crystal; system; method; remark; energy of the conduction valley at Γ relative to the band edge (undoped host) [eV]; change on doping in the energy of the conduction valley at Γ relative to the band edge [eV]; energy of the conduction valley at 0.94 of the way from Γ to M relative to the band edge (undoped host) [eV]; change on doping in the energy of the conduction valley at 0.94 of the way from Γ to M relative to the band edge [eV]
P-4m2 phase of GaAlAs2 with magnesium substituted for 3.12% of its aluminum atoms (3.4×10²⁰ dopants per cm³); ordered alloy supercell, periodic charge-neutral doping, pristine r2SCAN lattice constants, SOC not included; DFT (r2SCAN); not checked against measurements; 0.074; -0.003; 0.304; 0.005